Nb29N49 (space group Cm)
functional: DFT (PBEsol)
theoretical density: 5.52 g/cm³
formation energy with respect to competing phases: 180 meV atom⁻¹
density of states at the Fermi level: 0.22 per eV per atom

LaI2 (space group P-3m1)
functional: r2SCAN+D4
theoretical density: 5.32 g/cm³
density of states at the Fermi level: 0.727 per eV per atom

trigonal Ti6O7 (space group P3121, No. 152)
functional: r2SCAN meta-GGA
theoretical density: 4.80 g/cm³
formation energy with respect to competing phases: 37 meV atom⁻¹
cohesive energy per atom: 6.60 eV atom⁻¹
density of states at the Fermi level: 0.24 per eV per atom

B20 FeGe (space group P213)
functional: r2SCAN meta-GGA
theoretical density: 8.10 g/cm³
cohesive energy per atom: 4.16 eV atom⁻¹
density of states at the Fermi level: 0.302 per eV per atom

triclinic Mn13Ge2I24 (space group P-1, No. 2)
functional: r2SCAN+U+rVV10
theoretical density: 4.88 g/cm³
formation energy with respect to competing phases: 79 meV atom⁻¹

rhombohedral LiLa3Mg2Ag3As6 (space group R3, No. 146)
functional: r2SCAN meta-GGA
theoretical density: 5.85 g/cm³
formation energy with respect to competing phases: 30 meV atom⁻¹
cohesive energy per atom: 3.83 eV atom⁻¹
density of states at the Fermi level: 0.29 per eV per atom

trigonal Ni2Sn4Te (space group P-3m1, No. 164)
functional: r2SCAN meta-GGA
theoretical density: 7.30 g/cm³
cohesive energy per atom: 3.62 eV atom⁻¹
density of states at the Fermi level: 0.447 per eV per atom

orthorhombic In2VO4(PO4) (space group Amm2, No. 38)
functional: r2SCAN meta-GGA
theoretical density: 4.74 g/cm³
formation energy with respect to competing phases: 16 meV atom⁻¹
cohesive energy per atom: 5.22 eV atom⁻¹

monoclinic Ca8Ni15AlO24(O2)8 (space group Pm, No. 6)
functional: r2SCAN+U
theoretical density: 3.78 g/cm³
formation energy with respect to competing phases: 123 meV atom⁻¹

cubic V3W (space group Fm-3m, No. 225)
functional: r2SCAN meta-GGA
theoretical density: 9.98 g/cm³
formation energy with respect to competing phases: 1 meV atom⁻¹
cohesive energy per atom: 5.54 eV atom⁻¹
density of states at the Fermi level: 1.20 per eV per atom

orthorhombic Sc3Ta2Pb2B8 (space group Immm, No. 71)
functional: r2SCAN meta-GGA
theoretical density: 8.50 g/cm³
formation energy with respect to competing phases: 88 meV atom⁻¹
cohesive energy per atom: 6.28 eV atom⁻¹
density of states at the Fermi level: 0.26 per eV per atom

Ba7Ca16HgBr48 (space group P31m)
functional: r2SCAN0
theoretical density: 3.55 g/cm³
formation energy with respect to competing phases: 34 meV atom⁻¹

tetragonal Sr2ThIr8PbGe6Si2 (space group P4mm, No. 99)
functional: r2SCAN meta-GGA
theoretical density: 11.91 g/cm³
formation energy with respect to competing phases: 81 meV atom⁻¹
cohesive energy per atom: 5.75 eV atom⁻¹
density of states at the Fermi level: 0.34 per eV per atom

orthorhombic Ti2Si (space group Pnma, No. 62)
functional: r2SCAN meta-GGA
theoretical density: 4.33 g/cm³
formation energy with respect to competing phases: 55 meV atom⁻¹
cohesive energy per atom: 5.34 eV atom⁻¹
density of states at the Fermi level: 0.57 per eV per atom

hexagonal ZnBe2S3 (space group P61, No. 169)
functional: r2SCAN meta-GGA
theoretical density: 3.10 g/cm³
formation energy with respect to competing phases: 24 meV atom⁻¹
cohesive energy per atom: 4.11 eV atom⁻¹

trigonal TiNb2Se6 (space group P-3m1, No. 164)
functional: r2SCAN+rVV10
theoretical density: 5.88 g/cm³
formation energy with respect to competing phases: 1 meV atom⁻¹
cohesive energy per atom: 4.96 eV atom⁻¹
density of states at the Fermi level: 0.32 per eV per atom